First-principles data

With r2SCAN+D3(BJ), we obtain for monoclinic SnTi2ZrSe8 (P2) a mean distance from Sn to its 6 nearest neighbours of 2.701 Å and a mean distance from Ti to its 6 nearest neighbours of 2.574 Å.

Calculations on orthorhombic SnTiZr2O8 (C222) with HSE06 hybrid DFT yield a mean distance from Sn to its 6 nearest neighbours of 2.062 Å.

With rVV10, we obtain for monoclinic Pb5SnSe8 (C2/m) a mean distance from Sn to its 6 nearest neighbours of 3.059 Å and a mean distance from Pb to its 6 nearest neighbours of 3.102 Å.

Calculations on Sr4SnPbS6 (C2) with r2SCAN meta-GGA yield a mean distance from Sn to its 6 nearest neighbours of 2.978 Å and a mean distance from Pb to its 6 nearest neighbours of 3.026 Å.